r2SCAN-D4//ωB97X-D3(BJ) run on EI fragmentation Ge(OH)4 + e⁻ → [OH]⁺ + Ge(OH)3 + 2e⁻ (gas phase) (remark: not checked against measurements) finished: thermodynamic energy threshold E_thr at 0 K = 17.24 eV
B2GP-PLYP-D3(BJ)//ωB97X-D3(BJ) run on gas-phase dissociative electron attachment e⁻ + IrCp(C2H4) → Ir(C2H4)⁻ + Cp (remark: not checked against measurements; a ground state's spin is unsure) finished: thermodynamic energy threshold E_thr at 0 K = 3.60 eV
B2GP-PLYP-D3(BJ)//ωB97X-D3(BJ) run on reaction Ru(CO)(N2)(g) + e⁻ → Ru(N2)⁻(g) + CO⁺(g) + e⁻ (remark: not checked against measurements) finished: thermodynamic energy threshold E_thr at 0 K = 15.44 eV
CCSD(T)//ωB97X-D3(BJ) run on gas-phase DEA process e⁻ + In(NH2) → In + NH2⁻ (remark: not checked against measurements) finished: thermodynamic energy threshold E_thr at 0 K = 2.33 eV
ωB97M-V//ωB97X-D3(BJ) run on gas-phase dissociative ionization e⁻ + SiMe3I → SiMe2I⁺ + CH3 + 2 e⁻ (remark: not checked against measurements) finished: thermodynamic energy threshold E_thr at 0 K = 10.48 eV
PBE0-D3(BJ)//ωB97X-D3(BJ) run on gas-phase ion-pair formation e⁻ + AlH2(OMe) → AlH(OMe)⁺ + H⁻ + e⁻ (remark: not checked against measurements) finished: thermodynamic energy threshold E_thr at 0 K = 9.74 eV
PBE0-D3(BJ)//ωB97X-D3(BJ) run on gas-phase EI fragmentation pathway GaHFCl + e⁻ → GaFCl + H⁺ + 2e⁻ (remark: not checked against measurements) finished: thermodynamic energy threshold E_thr at 0 K = 16.82 eV
B2GP-PLYP-D3(BJ)//ωB97X-D3(BJ) run on electron-impact fragmentation of MoCl5(OH) gas into the cation MoCl4(OH)⁺ and the atomic anion Cl⁻ (remark: not checked against measurements) finished: thermodynamic energy threshold E_thr at 0 K = 6.75 eV
B2GP-PLYP-D3(BJ)//ωB97X-D3(BJ) run on gas-phase ion-pair formation e⁻ + SnMe2(OH) → SnMe2⁺ + OH⁻ + e⁻ (remark: not checked against measurements) finished: thermodynamic energy threshold E_thr at 0 K = 8.71 eV
B2GP-PLYP-D3(BJ)//ωB97X-D3(BJ) run on F⁻ + TiF3·THF channel in gas-phase DEA to the adduct TiF4·THF, thf: tetrahydrofuran (remark: not checked against measurements) finished: thermodynamic energy threshold E_thr at 0 K = 2.01 eV
CCSD(T)//ωB97X-D3(BJ) run on reaction GaH2(OH)(g) + e⁻ → GaH(OH)⁺(g) + H(g) + 2e⁻ (remark: not checked against measurements) finished: thermodynamic energy threshold E_thr at 0 K = 10.66 eV
B2GP-PLYP-D3(BJ)//ωB97X-D3(BJ) run on gas-phase dissociative ionization e⁻ + GaH(OiPr) → GaH + OiPr⁺ (rearranged) + 2 e⁻ (remark: not checked against measurements) finished: thermodynamic energy threshold E_thr at 0 K = 8.10 eV